Q: What does r²SCAN give for La8Ir4In (space group C2/m, no. 12)?
A: The states at the Fermi level per eV per atom of its element (La 5d) is 0.79, the states at the Fermi level per eV per atom of its element (La 4f) is 0.083, the states at the Fermi level per eV per atom of its element (Ir 5d) is 0.17, the states at the Fermi level per eV per atom of its element (In 5s) is 0.028 and the states at the Fermi level per eV per atom of its element (In 5p) is 0.99.

Q: What does r²SCAN give for Zr3RhPt2In2Al (space group Amm2)?
A: The states at the Fermi level per eV per atom of its element (Zr 4d) is 0.51, the states at the Fermi level per eV per atom of its element (Rh 4d) is 0.32, the states at the Fermi level per eV per atom of its element (Pt 5d) is 0.15, the states at the Fermi level per eV per atom of its element (In 5s) is 0.013, the states at the Fermi level per eV per atom of its element (In 5p) is 0.31 and the states at the Fermi level per eV per atom of its element (Al 3p) is 0.27.